Calculated properties

HCOOH* + F* → HCOO* + HF* over Rh(111) at an F precoverage of 9.9 per nm² (cell cross-section 1.01 nm^2) was studied in RPBE//rev-vdW-DF2 (remark: only an estimate, as no saddle converged; the clean surface's value is doubtful; it binds differently on the clean surface), where its energy of the transition state less that on the clean surface, both relative to the gas equals 1.28 eV.
Within RPBE//rev-vdW-DF2, CH3CH2I(ads) → CH3CHI(ads) + H(ads) on Mo(110) at an O precoverage of 10.7 nm⁻² (cell cross-section 1.12 nm^2) (remark: the layer has a lower arrangement that the search missed; the layer rearranges into a higher form than its reference, and a lower one may exist; the clean surface's value is doubtful; further bonds break past the saddle) is found to have an energy of the transition state less that on the clean surface, both relative to the gas of 1.17 eV.
Within r²SCAN+rVV10//rev-vdW-DF2, the reaction Si2H6* → 2 SiH3* on Ni/Si-terminated NiSi(111) precovered with 1.9 dmap per nm² (1.54 nm² cell, dmap: 1-dimethylamino-2-propoxide) (remark: the same calculation in rev-vdW-DF2 missed its lab check on clean surfaces' barriers; the layer has a lower arrangement that the search missed; the clean surface's cell may differ in width) is found to have an energy of the transition state less that on the clean surface, both relative to the gas of -0.08 eV.
Within r²SCAN+rVV10//rev-vdW-DF2, Ru(C2H5)Cp(CO)2* → Ru(CH3CH)Cp(CO)2* + H* on Ru(0001) precovered with 5.0 C2H5 per nm² (cell cross-section 1.59 nm^2) (remark: the same calculation in rev-vdW-DF2 missed its lab check on clean surfaces' barriers; the layer rearranges into a higher form than its reference, and a lower one may exist; the search may have missed a lower arrangement of the layer; it binds differently on the clean surface) is found to have an energy of the transition state less that on the clean surface, both relative to the gas of 2.01 eV.